DFT results

| Crystal | Symmetry | Method | Remark | Formation energy [eV per atom] |
|---|---|---|---|---|
| PbZn$_{3}$S$_{4}$ | P$\bar{4}$3m | TM | - | -0.54 |
| Zn$_{5}$S$_{2}$Se$_{3}$ | R3m | DFT-PBEsol | - | -0.72 |
| HfMo$_{2}$C$_{3}$ | P$\bar{3}$m1 | vdW-DF2 | doubtful: it includes the strain energy of another functional's geometry | -0.25 |
| Sr$_{2}$LaFeO$_{6}$ | Fm$\bar{3}$m | DFT-PBEsol | not the ground state | -2.43 |
| LiK$_{2}$BiCl$_{6}$ | R3 | DFT-HSE06 | - | -1.65 |
| BaAuSi$_{3}$ | I4mm | MACE-MPA-0 (machine-learned potential) | - | -0.35 |
| HfZn$_{3}$ | P6$_{3}$/mmc | DFT-PBEsol | - | -0.22 |
| Y$_{2}$Au$_{2}$Zn | Cmmm | PET-MAD-S 1.6 (machine-learned potential) | - | -0.73 |
| PdPtSn$_{2}$ | Pmn2$_{1}$ | DFT-PBEsol | - | -0.57 |
| ThOHI | R$\bar{3}$m | MACE-MPA-0+D3(BJ) (machine-learned potential) | - | -2.31 |
| In$_{6}$As$_{5}$Sb | P3m1 | DFT (LDA) | doubtful: it includes the strain energy of another functional's geometry | -0.16 |
| InGa3BAs5 | R3m | optPBE-vdW | doubtful: it includes the strain energy of another functional's geometry | -0.08 |
| SrAg$_{2}$GaGe | I4mm | DFT-PBEsol | - | -0.37 |
| TiAg$_{2}$ | P6/mmm | BEEF-vdW | - | 0.15 |
| CsK2LaI6 | R3 | DFT-HSE06 | - | -1.77 |
| Sr$_{2}$ZnO$_{2}$Cl$_{2}$ | I4/mmm | DFT-PBEsol | - | -2.35 |
| Ga6BAs7 | R3m | DFT (LDA) | doubtful: it includes the strain energy of another functional's geometry | -0.19 |
| CSi$_{2}$ | C2/m | DFT-PBEsol | - | 0.21 |
| FrRbSeS$_{3}$ | Cm | DFT-HSE06 | doubtful: it includes the strain energy of another functional's geometry | -0.51 |
| Cu₃AuN | Pm3̄m, cubic | DFT-r2SCAN | - | 0.15 |
| Sr$_{2}$HFCl$_{2}$ | P$\bar{4}$m2 | optPBE-vdW | - | -2.65 |
| GaAl$_{4}$N$_{5}$ | I4/m | WC | doubtful: it includes the strain energy of another functional's geometry | -1.29 |
| TaNb$_{4}$ | R$\bar{3}$m | MACE-MPA-0 (machine-learned potential) | doubtful: it relaxed to a cell whose proportions differ from the given one's by over 8% | 0.00 |
| Na$_{3}$Tl$_{2}$InO$_{6}$ | C2/m | DFT-PBEsol | - | -1.31 |